Calculated properties

ScCu2GaO4 (scandium copper gallium oxide) (P-3m1) by PBEsol -> mean electron effective mass 0.49 electron masses
anti-Ruddlesden-Popper Ba4Sb2O by RPBE -> mean electron effective mass 0.24 electron masses